Computed values

crystal, space group, functional, result
Co3Sn2Ge2, Immm, PBEsol, V/N 15.0 A^3/atom
CoAl2, #123, SG4, N(E) within ~0.4 eV of E_F 0.454 states/eV per atom; G_Hill 79.61 GPa; polycrystalline Young's modulus (Hill) 199.0 GPa; maximum zone-centre vibrational frequency of the computational cell 421.9 1/cm; polycrystalline Poisson's ratio ν (Hill average) 0.250; v_L (polycrystal) 7.455 km s⁻¹
CuGePTe, #160, PBEsol, V/N 22.8 A^3/atom
PtAg, P-3m1, RPA@r2SCAN, formation energy from the elements -0.01 eV per atom